DFT results

GGA-PBE predicts that a neutral Hf vacancy (site 1 of 3) in HfSiC2 (space group P3m1, trigonal) (36-atom cell) (remark: doubtful: the moment doesn't fit the electron count, so bands are partly filled on this k-mesh) has a net spin moment of the cell of 1 μB and a largest spin moment on one atom of 0.836 μB.
GGA-PBEsol predicts that the (110) facet of WGeSi (space group I4mm, tetragonal) (4.6 Å film) has a density of states within about 0.2 eV of the Fermi level of 0.883 states/eV per atom.
PET-OMat-S (machine-learned potential) predicts that a neutral Hf vacancy (site 3 of 3) in ZrHf5N6 (space group P-6m2, hexagonal) (48-atom cell, from the pure elements) has a formation energy of 3.8 eV.
GGA-PBE gives Co5AgPd (space group P21/m) a volume of 13 Å³ per atom.
HSE06@PBE predicts that the (0001) facet of phenacite-type germanium nitride (6.2 Å film) has an electron affinity of 4.8 eV.
GGA-PBE gives W2Mo5 (space group C2/m) a volume of 16 Å³ per atom.
GGA-PBEsol gives a S substitutional on Se in rock-salt lead selenide (space group Fm-3m, cubic) (1 in 16) a calculated gap between filled and empty levels of 0.137 eV.
r2SCAN meta-GGA gives the (11-20) facet of Mo2WC3 (space group P-6m2, hexagonal) (4.3 Å film) a surface energy of 3.8 J/m².